Simulation summary

C2H6 on Si0.5Ge0.5(100) whose Si–Ge dimers carry OH on Si and H on Ge, alternating sides along the row, coverage 0.82 × 10¹⁴ cm⁻², molecular state by r2SCAN+rVV10 (remark: one random arrangement of the alloy) -> net Bader charge on the adsorbate 0.00 e, vacuum level shift on adsorption 0.03 eV
Mo(CO)₂(NO) adsorbate on Mo(110) by rev-vdW-DF2 (remark: some starts fell apart, so it may be short-lived) -> net Bader charge on the adsorbate -2.69 e, work function change on adsorption (one adsorbate per 1.12 nm²) 0.03 eV, highest harmonic wavenumber of the adsorbate 1276 cm-1
BH2 on Cl-precovered Ru(0001) (5.9 Cl/nm²), slab cell with a surface area of 1.02 nm² by rev-vdW-DF2 -> net Bader charge on the adsorbate -0.09 e, work function change on adsorption 0.08 eV, highest harmonic wavenumber of the adsorbate 2531 cm-1
iPrOH adsorbed on bare α-MoO3(010), coverage 0.77 × 10¹⁴ cm⁻², molecular state by r2SCAN+rVV10 -> net Bader charge on the adsorbate 0.04 e, vacuum level shift on adsorption -0.47 eV
aniline adsorbed on Si(111), with one Cl on each top Si atom, coverage 0.87 × 10¹⁴ cm⁻², molecular state by r2SCAN+rVV10 -> net Bader charge on the adsorbate 0.03 e, vacuum level shift on adsorption 0.27 eV
CO adsorbed on the clean β-Si3N4(0001) surface, coverage 0.67 × 10¹⁴ cm⁻², molecular state by r2SCAN+rVV10 (remark: the surface is metastable, as it has a lower form) -> net Bader charge on the adsorbate -0.44 e, vacuum level shift on adsorption -0.07 eV
Rh(C2H4)2 adsorbed on Al/Rh-terminated RhAl(110) by rev-vdW-DF2 -> net Bader charge on the adsorbate -0.71 e, work function change on adsorption (one adsorbate per 1.01 nm²) -0.68 eV, highest harmonic wavenumber of the adsorbate 3123 cm-1
Ti(N(CH3)2)Cp adsorbed on Si-terminated C54-TiSi2(111) by rev-vdW-DF2 -> net Bader charge on the adsorbate 0.20 e, work function change on adsorption (one adsorbate per 1.36 nm²) -0.81 eV, highest harmonic wavenumber of the adsorbate 3161 cm-1
RhH adsorbed on Si-terminated MnP-type RhSi(011) (axes b < a < c) by rev-vdW-DF2 -> net Bader charge on the adsorbate -0.79 e, work function change on adsorption (one adsorbate per 1.58 nm²) 0.01 eV, highest harmonic wavenumber of the adsorbate 1532 cm-1
CF4 adsorbed on bare TiN(100), coverage 0.86 per nm², intact by r2SCAN+rVV10 (remark: the program warned about an electronic state) -> net Bader charge on the adsorbate -0.05 e, work function change on adsorption -0.17 eV
BCl3 on β-Ga2O3(010) with a fluorinated surface of 2.9 terminal and 8.7 bridging F per nm², coverage 0.73 × 10¹⁴ cm⁻², molecular state by r2SCAN+rVV10 (remark: the surface is metastable, as it has a lower form) -> net Bader charge on the adsorbate 0.26 e, vacuum level shift on adsorption -0.29 eV
Al(CH3)2_ads on cobalt (0001) by rev-vdW-DF2 -> net Bader charge on the adsorbate 0.64 e, work function change on adsorption (one adsorbate per 0.85 nm²) -0.50 eV, highest harmonic wavenumber of the adsorbate 3024 cm-1